DFT results

intermetallic La8Ir3 (#148) / MACE-MPA-0 (machine-learned potential) (remark: without LO-TO splitting) / top zone-centre optical mode: 121 cm-1
iridium cobalt silicide Ir3CoSi2 (#26), (110) facet, 3.5 Å thin film / HSEsol (remark: doubtful) / E_vac − EF: 5.0 eV